Simulation summary

Crystal  Space group  System  Method  Result  experiment
Hg3Cd2ZnP12  C2221, #20  -  r2SCAN+rVV10  calculated density 5.44 g/cm³; formation energy with respect to competing phases 51 meV atom⁻¹; energy of cohesion 2.81 eV/atom  -
silver niobate  R3c, #161  -  r2SCAN  calculated density 6.73 g/cm³; formation energy with respect to competing phases 15 meV atom⁻¹; energy of cohesion 5.64 eV/atom  AgNbO3 (phase not stated): density 6.8 g/cm³ (theoretical (X-ray) density)
Sc3MgB4N2  R-3m, #166  -  r2SCAN  calculated density 3.66 g/cm³; formation energy with respect to competing phases 58 meV atom⁻¹; energy of cohesion 5.97 eV/atom; Fermi-level density of states 0.16 per eV per atom  -
NaCd2AlTe4  I-42m, #121  -  r2SCAN  calculated density 4.69 g/cm³; formation energy with respect to competing phases 15 meV atom⁻¹; energy of cohesion 2.67 eV/atom  -
SrBiFeTiO6  R3  -  r2SCAN+U  calculated density 6.65 g/cm³; formation energy with respect to competing phases 21 meV atom⁻¹  -
Ti4VC5  I4/m  -  r2SCAN  calculated density 5.10 g/cm³; energy of cohesion 7.04 eV/atom; Fermi-level density of states 0.261 per eV per atom  -
Ca4ZnSi7  Fmm2, #42  -  r2SCAN  calculated density 2.85 g/cm³; formation energy with respect to competing phases 41 meV atom⁻¹; energy of cohesion 3.96 eV/atom; Fermi-level density of states 0.37 per eV per atom  -
barium iodate  Cc, #9  -  r2SCAN+rVV10  calculated density 5.41 g/cm³; energy of cohesion 3.65 eV/atom  Ba(IO3)2 (C2/c): density 5.23 g/cm³ (293 K)
antimony telluride  Pnma, #62  spin-restricted  r2SCAN+rVV10  calculated density 6.18 g/cm³; energy of cohesion 2.72 eV/atom  Sb2Te3 (R-3m): density 6.49 g/cm³, cohesive energy 2.53 eV per atom (heats of formation)
B2 ScIr  Pm-3m  -  PBEsol  calculated density 12.14 g/cm³; formation energy with respect to competing phases -113 meV atom⁻¹; Fermi-level density of states 0.22 per eV per atom  -
Ca4CrV3O12  P-1, #2  -  r2SCAN+U  calculated density 4.33 g/cm³  -
SrZnGaSi5As2  P-3m1, #164  -  r2SCAN  calculated density 3.93 g/cm³; formation energy with respect to competing phases 39 meV atom⁻¹; energy of cohesion 3.88 eV/atom  -
TaMo3  Fm-3m  -  r2SCAN  calculated density 12.07 g/cm³; formation energy with respect to competing phases 19 meV atom⁻¹; energy of cohesion 6.33 eV/atom; Fermi-level density of states 0.50 per eV per atom  -
Cd3Te2S  Cc  -  r2SCAN  calculated density 5.48 g/cm³; formation energy with respect to competing phases 20 meV atom⁻¹; energy of cohesion 2.41 eV/atom  -
Pd3CuZn5  I4mm  -  r2SCAN  calculated density 9.60 g/cm³; formation energy with respect to competing phases 30 meV atom⁻¹; energy of cohesion 3.03 eV/atom; Fermi-level density of states 0.29 per eV per atom  -
ZnBe3Se4  P-43m, #215  -  r2SCAN  calculated density 4.57 g/cm³; formation energy with respect to competing phases 25 meV atom⁻¹; energy of cohesion 3.76 eV/atom  -
MnCo2Al3  P4/mmm, #123  -  r2SCAN  calculated density 5.83 g/cm³; energy of cohesion 4.36 eV/atom; Fermi-level density of states 0.298 per eV per atom  -
VCr3SiB4  Imm2, #44  -  r2SCAN  calculated density 5.92 g/cm³; energy of cohesion 5.43 eV/atom; Fermi-level density of states 0.339 per eV per atom  -
Mg3B5C  P-6m2, #187  -  PBEsol  calculated density 2.82 g/cm³; formation energy with respect to competing phases 48 meV atom⁻¹; Fermi-level density of states 0.18 per eV per atom  -
alpha-vanadyl sulfate  P4/n, #85  -  r2SCAN+U  calculated density 3.50 g/cm³  density 3.36 g/cm³ (α, powder, X-ray density)
AlSi4C4N  Cmc21  -  r2SCAN  calculated density 3.23 g/cm³; formation energy with respect to competing phases 27 meV atom⁻¹; energy of cohesion 6.29 eV/atom  -
cesium iodate  Pmn21, #31  -  r2SCAN  calculated density 4.96 g/cm³; formation energy with respect to competing phases -84 meV atom⁻¹; energy of cohesion 3.11 eV/atom  CsIO3 (phase not stated): density 4.85 g/cm³ (298 K)
Rb4Zn6Ga4SnSb12  I-43m, #217  -  r2SCAN  calculated density 5.58 g/cm³; formation energy with respect to competing phases -2 meV atom⁻¹; energy of cohesion 2.43 eV/atom  -
Ba2U3O11  Cm, #8  -  r2SCAN+U  calculated density 7.10 g/cm³; formation energy with respect to competing phases 11 meV atom⁻¹  -
NbWSi4N8  Pmma, #51  -  r2SCAN  calculated density 5.59 g/cm³; energy of cohesion 6.22 eV/atom; Fermi-level density of states 0.14 per eV per atom  -
tetragonal hafnium oxide  -  -  r2SCAN  calculated density 10.50 g/cm³; formation energy with respect to competing phases 48 meV atom⁻¹; energy of cohesion 7.77 eV/atom  HfO2 (monoclinic, P21/c): cohesive energy 7.81 eV per atom (atomization enthalpy at 298 K, thermochemical cycle); HfO2 (tetragonal, P42/nmc): density 10010 kg/m³
Ge5O6  F-43m, #216  -  r2SCAN  calculated density 3.22 g/cm³; energy of cohesion 4.61 eV/atom  -
PtPo7O16  C2  -  r2SCAN  calculated density 9.43 g/cm³; formation energy with respect to competing phases 21 meV atom⁻¹; energy of cohesion 3.77 eV/atom  -
KBiP2S6  R3, #146  -  r2SCAN  calculated density 2.98 g/cm³; energy of cohesion 3.34 eV/atom  -
Sc2CoGa2Al10  P4/mmm, #123  -  PBEsol  calculated density 3.81 g/cm³; formation energy with respect to competing phases 35 meV atom⁻¹; Fermi-level density of states 0.39 per eV per atom  -
LuNiZnSi2  I-4m2, #119  -  r2SCAN  calculated density 7.80 g/cm³; formation energy with respect to competing phases 34 meV atom⁻¹; energy of cohesion 4.57 eV/atom; Fermi-level density of states 0.20 per eV per atom  -
Mn7Fe2S8  R-3m, #166  -  r2SCAN  calculated density 3.86 g/cm³; formation energy with respect to competing phases 126 meV atom⁻¹; energy of cohesion 4.13 eV/atom  -